Si, carbon in an interstitial position (C_i), net spin moment: 1 μB for charge +1, 0 μB for charge 0 by HSE06 + one-dimensional multiphonon theory (remark: other routes probably dominate; such values missed their lab check badly, and real capture can be far faster) → direct multiphonon-emission cross section for valence-band hole capture at 450 K, q = 0 1e-15 cm², hole trapping coefficient at room temperature via direct multiphonon emission, trap charge state 0 prior to capture 1e-08 cm³/s, apparent activation energy Eσ for hole capture at charge 0, from the cross-section near 300 K 0.03 eV